Calculated properties

Compound & Space group & Case & Functional & Remark & Result \\
\hline
KTaMoO6 & Cc & gap: HSE06, wavelength: 589, thickness: 500 & r2SCAN with independent particles and HSE06's gap, where absorption reaches 1 per μm & by direct transitions alone, 0.23 eV above the indirect gap & threshold energy hν for an absorption coefficient of 1 per micron 4.35 eV \\
AgMg$_6$ScS$_8$ (silver magnesium scandium sulfide) & Fm-3m, cubic & - & r²SCAN & - & magnetization M 0.00 Bohr magnetons per atom \\
Ta$_2$MoN$_5$ (tantalum molybdenum nitride) & Cmcm, orthorhombic & - & r2SCAN+rVV10 & - & density 8.78 g/cm^3; energy relative to competing phases 146 meV atom⁻¹; cohesive energy (E$_{coh}$) 6.75 eV atom⁻¹; Fermi-level density of states 0.24 per eV per atom \\
Sn$_6$Al$_3$PtPd$_5$Ni$_3$Hf$_9$Li$_3$ & Cm, monoclinic & - & HSE & - & calculated E$_g$^dir 0.79 eV; calculated band-gap energy (incl. SOC) 0.73 eV \\
Zn$_4$S$_4$HCl & Pmn2$_1$, orthorhombic & - & HSE06+D3 & - & calculated band-gap energy 3.27 eV \\
NaLaTa$_2$O$_7$ (sodium lanthanum tantalum oxide) & P4$_1$22, tetragonal & - & HSE & - & calculated E$_g$^dir 3.38 eV \\
ThOs2P2 & Pnma & - & r2SCAN+rVV10 & - & formation energy -0.91 eV atom⁻¹ \\
VRu3Ir3 & P63/m & (11-20) surface & r²SCAN & - & electron work function 4.58 eV \\